Simulation summary

Task: estimate the HSE06 on r2SCAN+rVV10 geometries result for a freestanding (100)-oriented antipolar Pbca Hf0.5Zr0.5O2 thin film with a thickness of 2 cation layers (10.0 x 5.2 x 5.1 Å reference cell for hkl, interleaved Hf and Zr planes, uncovered surfaces) (remark: not checked against measurements; it may have no barrier to the lower form; only metastable).
Answer: E_surf (mean of both faces) 1.67 J m-2, energy measured from that of the bulk P21/c monoclinic structure 1440.6 meV per cation and absolute vacuum-level difference between the two surfaces 0.00 eV